## MnSbO in P4/nmm, No. 129
r2SCAN+rVV10 results
epitaxial strain on Fe(001) (best simple symmetry-preserving lattice match): 1.8 %